Mg3Zn2In (space group P4/mmm, no. 123), (110) slab, 6.9 Å thick by PET-OMat-S (machine-learned potential) (remark: doubtful: the cells may differ in a second way, such as a distortion that only some of them made, so their differences needn't come from the stated change) → surface energy γ 0.56 J/m²
W2GeSi3 (space group P21/m, no. 11), (001) slab, 7.9 Å thick by PET-OMAD-S (machine-learned potential) → surface energy γ 2.51 J/m²
CdHg3ZnTe5 (space group Imm2, no. 44), (100) slab, 4.5 Å thick by r²SCAN → surface energy γ 0.16 J/m²
MoNi8 (space group I4/mmm, no. 139), (100) slab, 14.9 Å thick by MACE-MPA-0 (machine-learned potential) → surface energy γ 2.70 J/m²
ZrCd (space group P4/nmm, no. 129), (001) slab, 8.9 Å thick by r²SCAN → surface energy γ 2.29 J/m²
Ti3Nb3GeSi2 (space group P-62m, no. 189), (10-10) slab, 17.7 Å thick by r²SCAN+D3(BJ) → surface energy γ 3.04 J/m²
HfCuZn (space group P-6m2, no. 187), (11-20) slab, 10.7 Å thick by MACE-MPA-0 (machine-learned potential) → surface energy γ 1.54 J/m²
Y2Se2Te (space group Immm, no. 71), (010) slab, 8.4 Å thick by HSE → surface energy γ 0.36 J/m²
Mg2HgZn2Te5 (space group Imm2, no. 44), (100) slab, 8.9 Å thick by HISS (remark: doubtful: it includes the strain energy of another functional's geometry) → surface energy γ 0.29 J/m²
HfAuIn (space group I4/mmm, no. 139), (110) slab, 7.2 Å thick by r²SCAN → surface energy γ 1.20 J/m²
Ba5Zn4Ga (space group P4/mmm), (101) surface, 11.7 Å film by r²SCAN → surface energy γ 0.63 J/m²
ScRu2P2 (space group I4/mmm), (100) surface, 7.9 Å film by r²SCAN-L (remark: doubtful: it includes the strain energy of another functional's geometry) → surface energy γ 1.84 J/m²
Ca3Ni2Ga3 (space group C2/m), (010) surface, 10.2 Å film by HSEsol (remark: doubtful: it includes the strain energy of another functional's geometry) → surface energy γ 1.27 J/m²
ScIr2Ga4 (space group R-3m, no. 166), (0001) slab, 13.8 Å thick by vdW-DF-cx (remark: doubtful: it includes the strain energy of another functional's geometry) → surface energy γ 1.62 J/m²
Tl2ZnF4 (space group I4/mmm, no. 139), (001) slab, 13.8 Å thick by LDA → surface energy γ 0.18 J/m²
Sc3CoAg2 (space group Cmmm, no. 65), (010) slab, 20.5 Å thick by HSE (remark: doubtful: it includes the strain energy of another functional's geometry) → surface energy γ 1.38 J/m²
Pt3Sn (space group P63/mmc, no. 194), (0001) slab, 9.2 Å thick by GGA-PBEsol → surface energy γ 1.31 J/m²
W4Mo (space group I4/m), (100) surface, 10.6 Å film by r²SCAN+rVV10 → surface energy γ 4.28 J/m²
NiCu2Al (space group I-4m2, no. 119), (100) slab, 7.2 Å thick by MS-PBEl (remark: doubtful: it includes the strain energy of another functional's geometry) → surface energy γ 1.87 J/m²
La2Pd2In (space group P4/mbm, no. 127), (100) slab, 3.9 Å thick by MACE-MPA-0 (machine-learned potential) → surface energy γ 0.91 J/m²
Pt4Ni (space group I4/m, no. 87), (110) slab, 8.6 Å thick by GGA-PBEsol → surface energy γ 2.49 J/m²
Pb4SnS2Se3 (space group R-3m, no. 166), (11-20) slab, 6.4 Å thick by GGA-PBEsol → surface energy γ 0.55 J/m²
CaCo2P2 (space group P4/nmm, no. 129), (100) slab, 3.8 Å thick by LDA (remark: doubtful: it includes the strain energy of another functional's geometry) → surface energy γ 1.63 J/m²
SnGe3Se3Te (space group R3m, no. 160), (11-20) slab, 4.0 Å thick by HSE → surface energy γ 0.15 J/m²